First-principles data

According to GGA-PBEsol, HfSSe7Zr3 (C2, #5) (remark: doubtful: it includes the strain energy of another functional's geometry) has a mixing energy relative to HfZr3S8 and HfZr3Se8 in the C222 structure of -2.473 meV atom⁻¹.
According to HSE06, HfS4Se4Zr3 (C2, #5) (remark: doubtful: it includes the strain energy of another functional's geometry) has a mixing energy relative to HfZr3S8 and HfZr3Se8 in the C222 structure of 18.98 meV atom⁻¹.